{"formula": "(1 1 0)-oriented NbCo2Cu surface", "sg": "Fm-3m", "case": "10.2 Å thick layer", "xc": "PET-OMat-S (machine-learned potential)", "γ_surf [J m-2]": 2.2}
{"formula": "LaNi2Ga", "sg": "P63/mmc", "case": "(10-10) surface, 10.8 Å film", "xc": "r²SCAN+rVV10", "remark": "doubtful: it includes the strain energy of another functional's geometry", "γ_surf [J m-2]": 1.9}
{"formula": "TiIr8", "sg": "I4/mmm", "case": "(110) surface, 5.7 Å film", "xc": "PET-OMat-S (machine-learned potential)", "γ_surf [J m-2]": 2.6}
{"formula": "(11-20)-oriented Ti4RuAlN2 surface", "sg": "P-6m2", "case": "7.3 Å thick layer", "xc": "r²SCAN+SOC", "remark": "doubtful: it includes the strain energy of another functional's geometry", "γ_surf [J m-2]": 2.4}
{"formula": "(1 1 0)-oriented rutile-type molybdenum dioxide surface", "case": "10.4 Å thick layer", "xc": "HISS", "remark": "doubtful: it includes the strain energy of another functional's geometry", "γ_surf [J m-2]": 1.8}
{"formula": "NiAgCu2", "sg": "I4/mmm", "case": "(100) surface, 7.5 Å film", "xc": "PET-OMat-S (machine-learned potential)", "γ_surf [J m-2]": 1.4}
{"formula": "(0 1 0)-oriented Ti2N2S surface", "sg": "Cmc21", "case": "5.9 Å thick layer", "xc": "HSE06 hybrid DFT", "γ_surf [J m-2]": 1.2}
{"formula": "(1 0 0)-oriented La2NBi surface", "sg": "P4/nmm", "case": "9.5 Å thick layer", "xc": "HSE06 hybrid DFT", "remark": "doubtful: it includes the strain energy of another functional's geometry", "γ_surf [J m-2]": 0.8}
{"formula": "(1 0 1)-oriented Hf3Si2 surface", "sg": "P4/mbm", "case": "4.8 Å thick layer", "xc": "r2SCAN meta-GGA", "γ_surf [J m-2]": 2.5}
{"formula": "(1 1 0)-oriented fcc nickel surface", "case": "7.3 Å thick layer", "xc": "DFT (PBEsol)", "γ_surf [J m-2]": 2.7, "experiment": "Ni (Fm-3m): mean surface energy = 2.28 J/m² (crystal-vapor)"}
{"formula": "(1 0 0)-oriented Ta2AuAl surface", "sg": "I4/mmm", "case": "5.8 Å thick layer", "xc": "PET-MAD-S 1.6 (machine-learned potential)", "γ_surf [J m-2]": 2.4}
{"formula": "(0 1 0)-oriented BiAsS3 surface", "sg": "Pnma", "case": "7.5 Å thick layer", "xc": "DFT-LDA", "γ_surf [J m-2]": 0.5}
{"formula": "V11Co", "sg": "Immm", "case": "(001) surface, 18.4 Å film", "xc": "r²SCAN+rVV10", "γ_surf [J m-2]": 3.2}
{"formula": "(1 1 0)-oriented Ti2WNi surface", "sg": "P4/mmm", "case": "4.4 Å thick layer", "xc": "r²SCAN+rVV10", "γ_surf [J m-2]": 2.6}
{"formula": "(11-20)-oriented SrAg2Zn surface", "sg": "R-3m", "case": "9.1 Å thick layer", "xc": "HSE06 hybrid DFT", "remark": "doubtful: it includes the strain energy of another functional's geometry", "γ_surf [J m-2]": 0.7}
{"formula": "(1 1 0)-oriented CoSn4 surface", "sg": "Ccce", "case": "10.9 Å thick layer", "xc": "PET-OMat-S (machine-learned potential)", "γ_surf [J m-2]": 0.6}
{"formula": "(3 1 1)-oriented Cu3Au-type Ni3In surface", "case": "6.7 Å thick layer", "xc": "DFT (PBEsol)", "γ_surf [J m-2]": 1.9}
{"formula": "(1 1 0)-oriented Ba2ZnIn surface", "sg": "Fm-3m", "case": "14.5 Å thick layer", "xc": "AM05", "remark": "doubtful: it includes the strain energy of another functional's geometry", "γ_surf [J m-2]": 0.6}
{"formula": "(11-20)-oriented Au2AgZn surface", "sg": "R-3m", "case": "5.8 Å thick layer", "xc": "SevenNet-l3i5 (machine-learned potential)", "γ_surf [J m-2]": 0.8}
{"formula": "Sc6Ga2N", "sg": "Fm-3m", "case": "(111) surface, 5.0 Å film", "xc": "DFT (PBEsol)", "γ_surf [J m-2]": 1.4}
{"formula": "(1 0 1)-oriented rubidium hexaiodopalladate surface", "sg": "I4/m", "case": "19.0 Å thick layer", "xc": "BLYP", "remark": "doubtful: it includes the strain energy of another functional's geometry", "γ_surf [J m-2]": 0.0}
{"formula": "Y2ZrRh3", "sg": "P-3m1", "case": "(10-10) surface, 4.1 Å film", "xc": "r²SCAN+SOC", "remark": "doubtful: it includes the strain energy of another functional's geometry", "γ_surf [J m-2]": 1.5}
{"formula": "(10-10)-oriented Ru3Co surface", "sg": "P63/mmc", "case": "9.1 Å thick layer", "xc": "MACE-MPA-0 (machine-learned potential)", "γ_surf [J m-2]": 2.6}
{"formula": "(10-10)-oriented Au2SnSb surface", "sg": "R-3m", "case": "11.7 Å thick layer", "xc": "DFT (PBEsol)", "remark": "doubtful: the cell, or its vacuum, may be too small for this result", "γ_surf [J m-2]": 0.7}